vdW-DF-cx predicts that a (010) film of Hf3Pd2NiGaAl2 (about 12 Å thick ({10-10} on the underlying hexagonal axes)) has a work function of 4.2 eV.
hybrid DFT (HSE06) gives a (110) surface slab of AlOs (about 11 Å thick, with Ir for the outermost Os) a work function of 4.9 eV.
hybrid DFT (HSE06) predicts that the (10-11) surface of Ta2N (P-31m) (6.7 Å film) has a work function of 3.6 eV.
DFT (LDA) predicts that a (11-20) slab of GaCuTi4N2 (P-6m2, no. 187) (5.9 Å film) has a work function of 3.3 eV.
DFT (r2SCAN) gives a (1 0 0) slab of NiLaGe3 (I4mm, no. 107) (6.6 Å film) a work function of 3.9 eV.
DFT (r2SCAN) gives a (1 1 0) slab of SnVNbTi (F-43m, no. 216) (6.8 Å film) (remark: doubtful) a work function of 4.4 eV.
hybrid DFT (HSE06) gives the (110) surface of Sc5Ir4Pd (P4/mmm) (4.5 Å film) a work function of 3.8 eV.
r2SCAN+D3(BJ) gives an atomically thin sheet of MoNb2Te6 (C2/m, no. 12) (1 layer) a work function of 4.9 eV.